Calculated properties

| Formula | System | Functional | Remark | Result |
|---|---|---|---|---|
| amorphous In-Ga-Zn oxide (In:Ga:Zn = 1:3:6) | O atom (bonded to 1 Ga and 2 Zn at 1.85 to 1.97 Å) (the lower in coupling of 2 such), defect-free, quenched sample 6 | r²SCAN | such values missed their lab check; a learned potential made the glass | nuclear quadrupole coupling constant C_Q of ¹⁷O 3.56 MHz; quadrupolar asymmetry parameter η<sub>Q</sub> 0.59 |
| amorphous In-Ga-Zn oxide (In:Ga:Zn = 1:2:1) | O atom (bonded to 1 In, 1 Ga and 2 Zn; 3.27 Å from the defect) at interstitial H (charge +1; as a hydroxyl; nearest metals Ga at 2.5 Å, Ga at 2.5 Å, Zn at 2.9 Å, In at 3.0 Å and In at 4.0 Å) | HSE06 on r2SCAN geometries | such values missed their lab check; a learned potential made the glass; includes a lasting rearrangement of the glass | nuclear quadrupole coupling constant C_Q of ¹⁷O 1.34 MHz |
| a-InGaZnO (In:Ga:Zn = 3:1:1) | O atom (bonded to 2 In and 1 Zn; 2.64 Å from the defect) at an O vacancy with one H 3.4 Å away (charge -1; as H on metal; the missing O was bonded to 2 In, 1 Ga and 1 Zn; the metals nearest to the vacant site are In at 1.9 Å, In at 1.9 Å, In at 2.5 Å, Zn at 2.5 Å and Ga at 3.3 Å) | HSE06 on r2SCAN geometries | such values missed their lab check; a learned potential made the glass; metals trap two of the electrons, and in HSE06 such forms are almost never as stable as charge +1 | nuclear quadrupole coupling constant C_Q of ¹⁷O 4.80 MHz |
| a-InGaZnO (In:Ga:Zn = 2:1:2) | O atom (bonded to 2 In and 1 Ga; 2.15 Å from the defect) at interstitial H (charge +1; as a hydroxyl; nearest metals Ga at 2.4 Å, Zn at 2.4 Å, Ga at 2.9 Å, Zn at 3.0 Å and In at 3.3 Å) | HSE06 on r2SCAN geometries | such values missed their lab check; a learned potential made the glass | nuclear quadrupole coupling constant C_Q of ¹⁷O 5.02 MHz |
| amorphous Ga-Zn oxide (Ga:Zn = 2:1) | O atom (bonded to 3 Ga; 2.72 Å from the defect) at interstitial H (charge -1; as H on metal; nearest metals Ga at 1.6 Å, Ga at 3.3 Å, Ga at 3.4 Å, Ga at 3.5 Å and Ga at 3.5 Å) | LAK on r2SCAN geometries | such values missed their lab check; a learned potential made the glass; usually not the lowest form at this charge | nuclear quadrupole coupling constant C_Q of ¹⁷O 5.93 MHz |
| glassy Ga<sub>2</sub>O<sub>3</sub> | O atom (bonded to 3 Ga; 2.38 Å from the defect) at interstitial H (charge +1; as a hydroxyl; nearest metals Ga at 2.3 Å, Ga at 2.4 Å, Ga at 2.4 Å, Ga at 2.5 Å and Ga at 2.9 Å) | HSE06 on r2SCAN geometries | such values missed their lab check; a learned potential made the glass | nuclear quadrupole coupling constant C_Q of ¹⁷O 4.89 MHz |
| a-InGaO (In:Ga = 2:1) | O atom (bonded to 3 In and 1 Ga; 2.87 Å from the defect) at an O vacancy holding two H (charge 0; as two H on metals; the missing O was bonded to 2 In and 2 Ga; nearest metals In at 1.9 Å, Ga at 2.1 Å, In at 2.1 Å, Ga at 2.9 Å and Ga at 3.4 Å) | HSE06 on r2SCAN geometries | such values missed their lab check; a learned potential made the glass; includes a lasting rearrangement of the glass | nuclear quadrupole coupling constant C_Q of ¹⁷O -2.03 MHz |
| a-InGaO (In:Ga = 1:5) | O atom (bonded to 3 Ga at 1.85 to 2.10 Å) (the higher in coupling of 2 such), melt-quench model no. 6, without defects | HSE06 on r2SCAN geometries | such values missed their lab check; a learned potential made the glass | nuclear quadrupole coupling constant C_Q of ¹⁷O 4.60 MHz |
| a-InGaZnO (In:Ga:Zn = 1:4:1) | O atom (bonded to 3 Ga; 3.17 Å from the defect) at an O vacancy holding one H (charge +1; as H on metal; the missing O was bonded to 2 Ga; nearest metals Ga at 1.8 Å, Ga at 2.4 Å, Zn at 2.7 Å, Ga at 2.9 Å and Zn at 3.0 Å) | r²SCAN | such values missed their lab check; a learned potential made the glass; the sign means little, as η is near 1 | nuclear quadrupole coupling constant C_Q of ¹⁷O 5.44 MHz; quadrupolar asymmetry parameter η<sub>Q</sub> 0.99 |
| amorphous In-Ga-Zn oxide (In:Ga:Zn = 2:3:1) | O atom (bonded to 2 In and 1 Ga; 3.92 Å from the defect) at interstitial H (charge -1; as H on metal; nearest metals In at 1.9 Å, In at 2.0 Å, Ga at 2.7 Å, In at 3.1 Å and Zn at 3.2 Å) | r²SCAN | such values missed their lab check; a learned potential made the glass; usually not the lowest form at this charge; includes a lasting rearrangement of the glass | nuclear quadrupole coupling constant C_Q of ¹⁷O 4.86 MHz; quadrupolar asymmetry parameter η<sub>Q</sub> 0.22 |
| a-InGaZnO (In:Ga:Zn = 2:1:1) | O atom (bonded to 3 Ga; 3.37 Å from the defect) at an O vacancy with one H 2.9 Å away (charge -1; as H on metal; the missing O was bonded to 2 In, 1 Ga and 1 Zn; the metals nearest to the vacant site are Ga at 1.6 Å, In at 1.9 Å, Zn at 2.3 Å, In at 2.3 Å and Zn at 3.0 Å) | LAK on r2SCAN geometries | such values missed their lab check; a learned potential made the glass; it may ionize in a larger cell; metals trap two of the electrons, and in HSE06 such forms are almost never as stable as charge +1 | nuclear quadrupole coupling constant C_Q of ¹⁷O 4.00 MHz |
| glassy In<sub>2</sub>O<sub>3</sub> | O atom (bonded to 4 In; 3.08 Å from the defect) at interstitial H (charge -1; as H on metal; nearest metals In at 1.9 Å, In at 2.1 Å, In at 2.9 Å, In at 3.3 Å and In at 3.4 Å) | r²SCAN | such values missed their lab check; a learned potential made the glass; usually not the lowest form at this charge | nuclear quadrupole coupling constant C_Q of ¹⁷O -1.55 MHz; quadrupolar asymmetry parameter η<sub>Q</sub> 0.41 |
| a-InGaZnO (In:Ga:Zn = 1:1:2) | O atom (bonded to 1 In, 1 Ga and 2 Zn; 2.77 Å from the defect) at an O vacancy holding two H (charge 0; as two H on metals; the missing O was bonded to 1 Ga and 2 Zn; nearest metals Ga at 1.9 Å, Zn at 1.9 Å, Zn at 2.1 Å, Zn at 3.1 Å and Ga at 3.3 Å) | HSE06 on r2SCAN geometries | such values missed their lab check; a learned potential made the glass | nuclear quadrupole coupling constant C_Q of ¹⁷O -2.81 MHz |
| amorphous Ga-Zn oxide (Ga:Zn = 5:1) | O atom (bonded to 2 Ga and 1 Zn at 1.84 to 2.02 Å), defect-free, quenched sample 6 | r²SCAN | such values missed their lab check; a learned potential made the glass | nuclear quadrupole coupling constant C_Q of ¹⁷O 5.45 MHz; quadrupolar asymmetry parameter η<sub>Q</sub> 0.80 |
| glassy InGaZnO<sub>4</sub> | O atom (bonded to 1 In, 1 Ga and 1 Zn; 2.69 Å from the defect) at an O vacancy holding one H (charge -1; as H on metal; the missing O was bonded to 2 In and 1 Zn; nearest metals In at 1.8 Å, In at 1.9 Å, Zn at 2.2 Å, Ga at 2.8 Å and Ga at 3.0 Å) | r²SCAN | such values missed their lab check; a learned potential made the glass; the structure isn't a minimum in HSE06; it may ionize in a larger cell; metals trap two of the electrons, and in HSE06 such forms are almost never as stable as charge +1 | nuclear quadrupole coupling constant C_Q of ¹⁷O 3.87 MHz; quadrupolar asymmetry parameter η<sub>Q</sub> 0.35 |
| a-GaZnO (Ga:Zn = 1:2) | O atom (bonded to 1 Ga and 2 Zn; 3.10 Å from the defect) at an O vacancy (charge 0; the missing O was bonded to 2 Ga and 2 Zn; nearest metals Ga at 1.5 Å, Zn at 1.5 Å, Ga at 1.9 Å, Zn at 2.9 Å and Ga at 3.5 Å) | r²SCAN | such values missed their lab check; a learned potential made the glass | nuclear quadrupole coupling constant C_Q of ¹⁷O 4.63 MHz; quadrupolar asymmetry parameter η<sub>Q</sub> 0.60 |
| amorphous In-Ga oxide (In:Ga = 1:2) | O atom (bonded to 3 Ga; 3.99 Å from the defect) at interstitial H (charge +1; as a hydroxyl; nearest metals Ga at 2.4 Å, In at 2.6 Å, In at 2.7 Å, In at 3.0 Å and Ga at 3.1 Å) | LAK on r2SCAN geometries | such values missed their lab check; a learned potential made the glass | nuclear quadrupole coupling constant C_Q of ¹⁷O 5.19 MHz |
| a-InZnO (In:Zn = 1:5) | O atom (bonded to 4 Zn at 1.99 to 2.05 Å), melt-quench model no. 4, without defects | r²SCAN | such values missed their lab check; a learned potential made the glass; the sign means little, as η is near 1 | nuclear quadrupole coupling constant C_Q of ¹⁷O -1.43 MHz; quadrupolar asymmetry parameter η<sub>Q</sub> 0.97 |
| a-GaZnO (Ga:Zn = 1:5) | O atom (bonded to 1 Ga and 2 Zn; 3.37 Å from the defect) at an O vacancy (charge +2; the missing O was bonded to 1 Ga and 2 Zn; nearest metals Zn at 2.2 Å, Zn at 2.3 Å, Ga at 2.7 Å, Ga at 3.1 Å and Zn at 3.3 Å) | r²SCAN | such values missed their lab check; a learned potential made the glass; includes a lasting rearrangement of the glass | nuclear quadrupole coupling constant C_Q of ¹⁷O 5.03 MHz; quadrupolar asymmetry parameter η<sub>Q</sub> 0.38 |
| amorphous In-Zn oxide (In:Zn = 1:1) | O atom (bonded to 4 In; 2.80 Å from the defect) at an O vacancy holding two H (charge +2; as one H on metal and a hydroxyl; the missing O was bonded to 2 In and 2 Zn; nearest metals Zn at 1.9 Å, In at 2.1 Å, Zn at 2.6 Å, In at 3.0 Å and In at 3.6 Å) | r²SCAN | such values missed their lab check; a learned potential made the glass | nuclear quadrupole coupling constant C_Q of ¹⁷O 1.70 MHz; quadrupolar asymmetry parameter η<sub>Q</sub> 0.23 |
| a-InGaO (In:Ga = 3:1) | O atom (bonded to 2 In and 1 Ga at 1.79 to 2.13 Å), melt-quench model no. 5, without defects | r²SCAN | such values missed their lab check; a learned potential made the glass | nuclear quadrupole coupling constant C_Q of ¹⁷O 5.56 MHz; quadrupolar asymmetry parameter η<sub>Q</sub> 0.66 |
| a-InZnO (In:Zn = 5:1) | O atom (bonded to 4 In; 3.61 Å from the defect) at an O vacancy holding two H (charge +2; as one H on metal and a hydroxyl; the missing O was bonded to 2 In and 1 Zn; nearest metals Zn at 1.9 Å, In at 2.3 Å, In at 2.5 Å, Zn at 2.7 Å and In at 3.4 Å) | r²SCAN | such values missed their lab check; a learned potential made the glass | nuclear quadrupole coupling constant C_Q of ¹⁷O -2.88 MHz; quadrupolar asymmetry parameter η<sub>Q</sub> 0.49 |
| a-GaZnO (Ga:Zn = 1:1) | O atom (bonded to 2 Ga and 1 Zn at 1.81 to 1.92 Å), melt-quench model no. 8, without defects | HSE06 on r2SCAN geometries | such values missed their lab check; a learned potential made the glass | nuclear quadrupole coupling constant C_Q of ¹⁷O 5.52 MHz |
| a-InGaZnO (In:Ga:Zn = 3:2:1) | O atom (bonded to 2 In and 2 Ga; 3.25 Å from the defect) at interstitial H (charge +1; as a hydroxyl; nearest metals Ga at 2.3 Å, Zn at 2.5 Å, Ga at 2.7 Å, In at 2.7 Å and Ga at 3.0 Å) | HSE06 on r2SCAN geometries | such values missed their lab check; a learned potential made the glass | nuclear quadrupole coupling constant C_Q of ¹⁷O 2.86 MHz |